Calculations on an H atom (neighbours In at 1.87 Å (which has 5 O), In at 1.96 Å (6 O); nearest O at 2.39 and 2.44 Å) at an O vacancy with one H 2.5 Å away (charge 0; as H on metal; the missing O was bonded to 1 In and 3 Ga; the metals nearest to the vacant site are Ga at 1.8 Å, Ga at 2.0 Å, Ga at 2.3 Å, In at 2.6 Å and Ga at 3.2 Å) in a-In-Ga-O (cation ratio In:Ga = 1:2) with HSE06 on r²SCAN geometries (remark: a learned potential made the glass; this form is never the stable one in HSE06) yield a s-orbital spin population in the atom's PAW sphere of 0.011 electrons. With HSE06 on r²SCAN geometries, we obtain for a Ga atom (neighbours O at 1.82, 1.84, 1.84 and 1.87 Å; nearest metal Ga at 3.08 Å; 4.58 Å from the defect) at an O vacancy holding one H (charge 0; as H on metal; the missing O was bonded to 1 In, 1 Ga and 1 Zn; nearest metals In at 1.5 Å, Ga at 1.8 Å, Zn at 2.2 Å, Zn at 3.4 Å and Zn at 3.5 Å) in amorphous InGaZnO4 of low density (5.24 g/cm³) (remark: a learned potential made the glass; this form is never the stable one in HSE06) a s-orbital spin population in the atom's PAW sphere of 0.004 electrons, an α minus β p-electron population in the atom's PAW sphere of 0.005 electrons and a local d spin magnetization in the PAW sphere of 0.001 electrons.